Crystal  Symmetry  Case  Functional  Remark  Isotropic ²⁷Al HFCC [MHz]  Axial part b of the aluminum-27 hyperfine interaction (A∥ = A<sub>iso</sub> + 2b) [MHz]
2H-aluminum nitride  -  (Si<sub>Al</sub> + Zr<sub>Al</sub>) complex, charge 0, spin 1, about C1 symmetry, nucleus: Al with 4 N at 1.84 to 1.91 Å, 3.19 Å from the atom with the most spin  HSE  the isotropic part lacks core polarization  6.10  0.47
theta-Al2O3  C2/m  Ga on Al's site next to Mg on Al's site, charge +1, spin 1, on the Al site with 4 O at a mean 1.77 Å and the Al site with 6 O at a mean 1.93 Å, about C1 symmetry, nucleus: Al with 4 O at 1.73 to 1.83 Å, 1.83 Å from the atom with the most spin  PBEsol on HSE06 geometries  the isotropic part lacks core polarization  -7.66  0.29